Calculated properties

RPBE gives diffusion of the pair of substitutional Mo and a vacancy on Ti sites along the (131) twin boundary in C54 TiSi2 (with a the shortest axis and c the longest) (remark: not checked against measurements) a ΔE_seg (reference: same defect in bulk TiSi2, negative = segregation favored) of -1.02 eV.